DD-r2SCAN predicts that P(Si)–V(N) in beta-Si3N4 (ground-state structure at each charge state q) (remark: its two charges lie on unlike sites or axes; not checked against measurements) has a (0/-3) defect level above the top of the valence band of 4.78 eV, a pressure coefficient of ε(0/-3) − EV of 26 meV/GPa and a pressure coefficient of EC − ε(0/-3) of -12 meV/GPa. r2SCAN with HSE06 band edges predicts that the point defect Pd(i) in monoclinic HfO2 (#14) (remark: a lower state may be missing; less sure for a partly filled d or f shell; the host's gap may be too narrow) has a (0/-2) defect level above the top of the valence band of 4.85 eV and a (0/-2) defect level below the bottom of the conduction band of 0.84 eV.